First-principles data

| compound | symmetry | case | functional | remark | result |
|---|---|---|---|---|---|
| ferroelectric o-phase (Pca21) Hf$_{0.5}$Zr$_{0.5}$O$_2$ (001) layer between two grounded Ti-terminated TiN (111) contacts | - | 8 cation planes thick, ordered alloy, rock-salt TiN strained to fit the film, abrupt single-domain model, polarization counted from cubic fluorite, polarized from bottom to top, with one added H atom between cation planes 6 and 7 from the bottom, one per 79 Å², neutral cell | PBEsol on r2SCAN+rVV10 geometries | not checked against measurements; the film became distorted at an interface | E$_f$ of the added H vs. H$_2$ at 0 K (uncorrected) -0.16 eV |
| bond cleavage in SiH$_2$I$_2$* giving SiH$_2$I* + I* on Si-terminated C54-TiSi$_2$(111) after preadsorption of 15.4 F atoms nm⁻² | - | in-plane cell area 1.36 nm² | harmonic transition-state theory on RPBE//rev-vdW-DF2 | the surface itself rearranges; the layer rearranges into a lower form than its reference; the layer has a lower arrangement that the search missed; counts from the reactant's rearranged layer; the top may be too high, as its layer is in a higher form than the reactant's; may include a further rebuilding of the surface; the reactant is unbound in this method, so this means little | log10 of the forward rate constant in s⁻¹ at 200 °C -19.6; log10 of the forward rate constant in s⁻¹ at 300 °C -14.0; log10 of the forward rate constant in s⁻¹ at 400 °C -10.1 |
| In-Ga-Zn oxide (amorphous, 1:1:2 metal atomic ratio) | - | O atom (bonded to 1 In, 1 Ga and 1 Zn; 2.75 Å from the defect) at interstitial H (charge +1; as a hydroxyl; nearest metals Zn at 2.3 Å, Zn at 2.4 Å, Ga at 2.8 Å, Zn at 3.1 Å and Ga at 3.2 Å) | HSE06 on r2SCAN geometries | such values missed their lab check; a learned potential made the glass | ¹⁷O quadrupolar coupling constant C_Q 5.93 MHz |
| In-site-doped In$_2$O$_3$ (Ia-3) with [Nb]/([Nb] + [In]) = 1.56% (4.8×10²⁰ cm⁻³) | - | periodic supercell, dopant charge state q = 0, site next to 6 O, undoped r2SCAN cell parameters, site point group 2, SOC not included | TASK on r2SCAN geometries | not checked against measurements | shift of the lowest VBM sublevel (doped − undoped) -0.212 eV; VBM spectral weight (lowest split component) 19 %; valence band edge shift due to doping (second split component from the bottom) -0.003 eV; spectral weight carried by the second-lowest component of the split valence band maximum 76 % |
| uncovered (10$\bar{1}$0) surface of hexagonal wurtzite-type ZnO | - | ordered monolayer of the phosphonic acid C12H11O3P (R-PO(OH)2 → RPO3H* + H*, R = biphenyl-4-yl, H* on a surface anion), packing density 2.39 molecules/nm², 2 per supercell | rev-vdW-DF2 | not checked against measurements; protons moved, so the layer isn't quite the equation's product | per-molecule reaction energy ΔE$_r$ (from the uncoated surface and gaseous reactant, ΔE$_r$ < 0 favorable) -3.77 eV; areal reaction energy ΔE/A (uncoated surface and gas as reference, ΔE < 0 favorable) -9.0 eV/nm² |
| one Al adatom on the clean monoclinic ZrO$_2$($\bar{1}$11) surface | - | - | rev-vdW-DF2 | the same calculation in r2SCAN+rVV10 missed its lab check on metal adatoms | adatom binding energy relative to the free atom (negative = bound) -2.328 eV |
| the reaction Rh(EtCp)(chd)* → Rh(cyclo[C(CHCH3)CHCHCHCH])(chd)* + H* on Rh(211) | - | chd: 1,3-cyclohexadiene | RPBE//rev-vdW-DF2 | an adsorbate's ring lies on the surface, and has nearly left its metal | activation energy from the adsorbed reactant 0.87 eV |
| O$_3$ + bare diamond(100)-(2×1) symmetric-dimer system | - | associative (non-dissociative) adsorption at 0.99 nm⁻² | r2SCAN+rVV10 | this method missed its lab check; a lower magnetic state wasn't used | adsorption energy (negative if bound) -5.07 eV |
| wurtzite gallium nitride | P6$_3$mc, No. 186 | Be at an interstitial site complexed with a substitutional In impurity at the Ga site, charge +2, Cs symmetry, local vibrational mode: the 5th highest of 5, in a phonon gap | DFT (r2SCAN) | - | fraction of the mode's kinetic energy on one N atom 1.68 Å from the defect Be atom 0.32; fraction of the mode's kinetic energy on one N atom 1.67 Å from the defect Be atom 0.26; proportion of the vibrational mode's kinetic energy localised on the beryllium of the defect 0.17; fraction of the mode's kinetic energy on one N atom 1.63 Å from the defect Be atom 0.07; squared amplitude of the normalised mass-weighted eigenvector on a Ga atom 2.28 Å from the defect Be, larger of 2 such values 0.06; kinetic energy fraction of the mode localized on the smaller contributor of the 2 Ga neighbors at 2.28 Å from the defect Be 0.04 |
| clean Ir(111) surface | - | band of the Ir-Si stretch of Si bonded to three C and Ir (mixed with the skeletal bend at Si bonded to three C and Ir; one mode per cell) at the reacting site after the step SiHMe3 → SiMe3* + H*, in-plane cell area of 1.0 nm² | DFT (PBEsol) | the product may have lower forms | average length of the bonds undergoing the stretching vibration 2.429 Å |
| NH$_2$/H-terminated Si(100)-(2×1) (one of each per dimer, all NH$_2$ on the same side of the dimer row) | - | O atom (in CH2O2; bonded to C, and to Si of the surface) of reacted HCOOH (inserted into a surface Si-Si bond), adsorption density 0.85 nm⁻² | r2SCAN ΔSCF on r2SCAN+rVV10 geometries | not checked against measurements; other products may be lower | O 1s binding energy minus that of O bonded to C in gaseous HCOOH -2.95 eV; initial-state term of ΔE$_B$(O 1s) relative to O attached to C in HCOOH gas -0.11 eV; final-state contribution to the O 1s core-level shift relative to O bonded to C in gas-phase HCOOH -2.84 eV |
| In-Ga-Zn oxide (amorphous, 1:4:1 metal atomic ratio) | - | Ga atom (neighbours O at 1.85, 1.86, 1.89 and 1.93 Å; nearest metal Ga at 2.87 Å; 2.38 Å from the defect) at interstitial H (charge +1; as a hydroxyl; nearest metals Ga at 2.4 Å, Ga at 2.6 Å, In at 2.6 Å, Zn at 2.8 Å and In at 3.3 Å) | HSE06 on r2SCAN geometries | such values missed their lab check; a learned potential made the glass; includes a lasting rearrangement of the glass; the sign means little, as η is near 1 | ⁷¹Ga C_Q 18.4 MHz; EFG tensor asymmetry 0.90 |
| cubic Mo$_3$Si (trimolybdenum silicide) | Pm$\bar{3}$n, No. 223 | Ge impurity, chemical-potential range limited by precipitation of the pure elements or by vacancies forming spontaneously, without other compounds as competing phases | optB86b-vdW on r2SCAN geometries | the same calculation in r2SCAN missed its lab check; this route is in doubt | Mo-rich equilibrium activation enthalpy of diffusion via V_Mo, with its most stable site as the zero of energy 6.28 eV; Si-rich equilibrium activation enthalpy of diffusion via V_Mo, with its most stable site as the zero of energy 4.25 eV |
| rutile (titanium dioxide) | - | H at an interstitial site complexed with a substitutional Ga impurity at the Ti site, charge -1, spin 1/2, about C1 symmetry, nucleus: O with 3 Ti at 1.88 to 2.04 Å, 2.04 Å from the atom with the most spin | hybrid DFT (HSE06) | - | ¹⁷O principal hyperfine coupling constant (smallest in magnitude) 0.79 MHz; intermediate-magnitude principal value of the ¹⁷O hyperfine tensor 7.41 MHz; largest-magnitude principal value of the ¹⁷O hyperfine tensor 8.99 MHz; A$_{iso}$^core(¹⁷O) -1.11 MHz |
| the third intermediate in the aqueous cleavage of the Si-O bond of Si(C(CH3)3)(OH)2-OSiH3 (a cluster model of a low-k film or a silane's monolayer) by H3PO4 | - | 3 further explicit waters, etchant at 1 mol/L, associative path; at this point: adduct | B3LYP-D4/C-PCM | - | Si-O bond distance (bond to the leaving group) 2.053 Å |
| amorphous In-Ga oxide (In:Ga = 3:1) | - | O atom (neighbours Ga at 1.85 Å (which has 5 O), In at 2.05 Å (5 O), In at 2.12 Å (5 O); 2.39 Å from the defect) at an O vacancy (charge +2; the missing O was bonded to 3 In and 1 Ga; nearest metals In at 2.2 Å, Ga at 2.2 Å, In at 2.3 Å, In at 2.5 Å and In at 3.3 Å), 1 eV broadening, energy scale calibrated to ZnO's measured peak | LAK with a full core hole on r2SCAN geometries | such values missed their lab check; a learned potential made the glass; the structure isn't a minimum in HSE06 | position of the 5th of 5 absorption peaks at the O K edge 544.8 eV |
| (101) face of α-cristobalite (SiO$_2$) bearing 4.9 single silanols (≡Si–OH) per square nanometre | - | reaction O-Sn(tBu)(NMe2)2* + H2O → O-Sn(tBu)(NMe2)(OH)* + HNMe2 (co-reactant's ligand exchange; following O-H* + Sn(tBu)(NMe2)3 → O-Sn(tBu)(NMe2)2* + HNMe2; the grafted Sn is bonded to one O of the surface), in-plane supercell area of 1.63 nm² | r2SCAN+rVV10 | this method missed its lab check on barriers | E$_{act}$ (adsorbed reactants → TS) 0.22 eV; relative energy of the TS (separated reactants = 0) -0.52 eV; reverse barrier height measured from the adsorbed product state 0.29 eV; overall energy barrier including desorption (largest rise from any state to a subsequent one) 0.73 eV |
| 4H-silicon carbide | P6$_3$mc, No. 186 | substitutional P impurity at the C site complexed with a substitutional F impurity at the C site, 4H polytype, charge +1, spin 1/2, on the quasi-cubic site of C and the quasi-cubic site of C, about C1 symmetry, nucleus: Si with 2 C at 1.86 to 1.89 Å, 1 P at 2.24 Å and 1 Si at 2.48 Å, 3.19 Å from the atom with the most spin | hybrid DFT (HSE06) | rough, as it's sensitive to the k-mesh; the isotropic part lacks core polarization | ²⁹Si Fermi contact term -3.14 MHz; silicon-29 dipolar hyperfine coupling constant (A∥ − A$_{iso}$)/2 -6.43 MHz |
| SiGe (space group F-43m) doped with 7.3×10²⁰ cm⁻³ Mn occupying 3.12% of the Si sublattice | - | long-range-ordered alloy, regularly spaced neutral dopants, constrained to the pristine r2SCAN cell, no SO coupling | LAK on r2SCAN geometries | not checked against measurements; its carriers are neither clearly free nor bound; the valence band edge is ill-defined | average energy of the spin-minority Mn d-derived level within the conduction band, referenced to the valence-band maximum 1.84 eV; bottom of the minority-spin Mn d level in the conduction band above the valence band edge 1.39 eV; upper edge of the minority-spin Mn d resonance in the conduction band relative to the VBM 2.57 eV; occupied fraction of the Mn d-derived minority-spin level inside the conduction band 0.0 %; Mn site projection of the spin-minority Mn d-derived conduction-band state 48 % |
| amorphous indium zinc oxide with an atomic In:Zn ratio of 1:1 | - | Zn atom (bonded to 6 O; 3.80 Å from the defect) at an O vacancy holding one H (charge +1; as H on metal; the missing O was bonded to 1 In and 3 Zn; nearest metals Zn at 2.0 Å, In at 2.2 Å, Zn at 2.3 Å, In at 3.0 Å and Zn at 3.1 Å) | DFT (r2SCAN) | not checked against measurements; a learned potential made the glass; includes a lasting rearrangement of the glass; without the cell's charged background, about 0.2 eV higher per unit of positive charge; with the core hole its sign may differ | Zn 1s XPS binding energy shift (initial-state approximation) referenced to the mean of all Zn sites in the defect-free film -0.47 eV; Zn 1s BE shift (initial state only, same atom, defective minus pristine) 0.03 eV |
| α-Al2O3 | R-3c | Ir on Al's site, charge +2, spin 1, about C1 symmetry, nucleus: O with 3 Al at 1.88 to 2.04 Å and 1 Ir at 1.95 Å, 1.95 Å from the atom with the most spin | DD-PBE0 on HSE06 geometries | the sign means little, as η is near 1 | ¹⁷O NQCC -5.58 MHz |
| the reaction MoO2(acac)2* → MoO(acac)2* + O* on Mo(110) precovered with 9.1 O per nm² | - | 1.75 nm² cell, acac: acetylacetonate | rev-vdW-DF2 | the saddle is mainly another motion than the bond's breaking | stretched Mo-O bond length in the TS geometry (bond breaking) 3.04 Å; modulus of the imaginary harmonic frequency of the transition structure on a rigid slab 41 cm^-1; net Bader charge of the adsorbate at the transition state -2.02 e; zero-point vibrational energy correction to the forward reaction barrier -0.03 eV |
| perovskite-type SrZrO$_3$ incorporating 1 Sc on the Zr sublattice and 1 H in the interstices per 8 formula units | - | lowest-energy config. found, stress σ = 0, s.g. P1 | HSE06 on r2SCAN+rVV10 geometries | not checked against measurements | computed band gap 5.3 eV |
| the gas-phase dissociative ionization e⁻ + CrCp(NH2) → CrCp⁺ + NH2 + 2 e⁻ | - | - | CCSD(T)//ωB97X-D3(BJ) | not checked against measurements | thermochemical reaction threshold ΔE(0 K) 10.18 eV |
| a-InGaZnO$_4$ with 6.9 surface OH sites per nm² | - | band of the In-O stretch of OH bonded to Ga and In (mixed with the bend of OH bonded to Ga and In; one mode per cell) at the reacting site before the step O-H* + O-AlCl2* → (O)2AlCl* + HCl (earlier: AlCl3 monomer binds at O-H and loses Cl as HCl), in-plane cell area of 1.2 nm² | DFT (PBEsol) | one small patch, and a learned potential made the glass; other bonds also changed, which the equation doesn't show | average length of the bonds undergoing the stretching vibration 2.154 Å |
| an O vacancy in amorphous In-Ta oxide (In:Ta = 5:1) | - | 11 sampled sites that can trap electrons, Fermi level at the conduction band minimum | DFT (r2SCAN) | a learned potential made the glass; not checked against measurements; single trapped electrons weren't searched, and may be lower in hybrids | percentage of sites whose stable charge state is +2 82 %; percentage of sites whose stable charge state is 0 18 % |
| hydroxylated MgO(111), with 13.1 bridging OH per nm² | - | band of the O-H stretch of OH bonded to three Mg (9 modes per cell) at the reacting site before the step O-H* + Hf(NMe2)4 → O-Hf(NMe2)3* + HNMe2, 0.9 nm² cell | DFT (PBEsol) | - | average length of the bonds undergoing the stretching vibration 0.963 Å |
| bixbyite yttrium oxide | - | substitutional Cl impurity at the O site, charge 0, spin 1/2, about C1 symmetry, nucleus: O with 4 Y at 2.23 to 2.29 Å, 3.87 Å from the atom with the most spin | r2SCAN on HSE06 geometries | in a test radical the isotropic part was over 25% off the all-electron value | a$_{iso}$(¹⁷O) -15.2 MHz; uniaxial hyperfine constant b of the oxygen-17 nucleus (A∥ = a + 2b) -2.99 MHz |
| tetragonal MoSi$_2$ (molybdenum disilicide) | I4/mmm, No. 139 | Be diffusing interstitially | PBEsol on r2SCAN geometries | not checked against measurements | E$_m$ in the (001) plane 2.96 eV; activation energy for migration in three dimensions 2.98 eV |
| Cl on O's site in amorphous Ga-Zn oxide (Ga:Zn = 2:1) | - | mean over 3 sites with 2 Ga + 1 Zn around the replaced O | hybrid DFT (HSE06) | a learned potential made the glass; not checked against measurements; some of its traps are shallow in r2SCAN, and may ionise in a larger cell | (+/−) defect level below the bottom of the conduction band -0.32 eV |
| In-Ga-Zn oxide (amorphous, 2:1:3 metal atomic ratio) | - | O atom (bonded to 4 Zn; 3.04 Å from the defect) at an O vacancy holding one H (charge +1; as H on metal; the missing O was bonded to 2 In and 2 Zn; nearest metals Zn at 2.0 Å, In at 2.3 Å, In at 2.3 Å, Zn at 3.0 Å and Zn at 3.1 Å) | DFT (r2SCAN) | not checked against measurements; a learned potential made the glass; without the cell's charged background, about 0.2 eV higher per unit of positive charge; with the core hole its sign may differ | O 1s XPS binding energy shift (initial-state approximation) referenced to the mean of all O sites in the defect-free film 0.43 eV; O 1s BE shift (initial state only, same atom, defective minus pristine) 0.08 eV |
| bare amorphous HfO2 | - | recoil ejection of O from the surface, kick along the outward normal to the O atom, which has 3 O-Hf bonds to the surface and lies 1.21 Å below the highest atom, 1.19 nm² cell at 0 K | DFT (r2SCAN) | not checked against measurements; a learned potential made the glass | unrelaxed removal energy of neutral O (all atoms fixed) 9.66 eV |